1. wurtzite gallium mononitride, Sn-for-Ga substitution adjacent to a Mn-for-Ga substitution, charge 0, spin 5/2, about C1 symmetry, nucleus: Ga with 4 N at 1.90 to 1.98 Å, 3.23 Å from the atom with the most spin, the higher in isotropic coupling's size of 2 such: PBEsol on HSE06 geometries quadrupole coupling eQVzz/h of ⁶⁹Ga 15.7 MHz, net spin on the atom (in its Voronoi cell) 0.015 electrons
2. beta-Ga2O3 (space group C2/m), In on Ga's site next to Mg on Ga's site, charge +1, spin 1, on the Ga site with 6 O at a mean 2.00 Å and the Ga site with 6 O at a mean 2.00 Å, about C1 symmetry, nucleus: Ga with 6 O at 1.92 to 2.12 Å, 2.12 Å from the atom with the most spin: DD-PBE0 on HSE06 geometries quadrupole coupling eQVzz/h of ⁶⁹Ga 22.6 MHz, net spin on the atom (in its Voronoi cell) -0.006 electrons